Calculated properties

crystal  symmetry  case  method  remark  result
InYAuAg  F-43m, No. 216  -  PET-OMAD-S (machine-learned potential)  -  formation energy -0.6 eV/atom
Ga3AlN3P  R3m, No. 160  -  PET-OMat-S (machine-learned potential)  -  volume 14 Å³/atom
MgSiF6  Fm-3m  -  GGA-PBEsol  doubtful  hole mass (harmonic mean over directions) 2.788 m_e
FeOsC8O8  C2/m  -  rVV10  -  formation energy -0.8 eV/atom
BaPd5  P6/mmm, No. 191  -  PET-OMAD-S (machine-learned potential)  -  shear modulus (Hill average) 46.53 GPa; Young's modulus (Hill average) 123.0 GPa; elastic constant C11 152.4 GPa; elastic constant C12 77.26 GPa; elastic constant C13 96.43 GPa; elastic constant C33 211.0 GPa
Zr2MoC  P-6m2, No. 187  -  HSE  -  computed band gap 0.0 eV
LuSeF  P4/nmm, No. 129  -  GGA-PBEsol  -  computed band gap 0.9 eV
MoS3  P63  -  r²SCAN  -  volume 21 Å³/atom
Ta3CuAl2  P2/m, No. 10  -  GGA-PBEsol  -  lowest optical phonon at the zone centre (negative if imaginary) 67.91 cm⁻¹; electron-phonon coupling constant λ 0.512; electrons' mean free path at 300 K 5.830 nm
TaCoRh2  P4/mmm, No. 123  -  BEEF-vdW  -  formation energy -0.4 eV/atom
Co4NiPd3Si4  I-42m  on the lattice of Pt4NiPd3Si4  r²SCAN  -  computed band gap 0.0 eV
PtB  Pnma, No. 62  at the lattice parameters of NiB  TM  -  density of states within about 0.2 eV of the Fermi level 0.239 states/eV per atom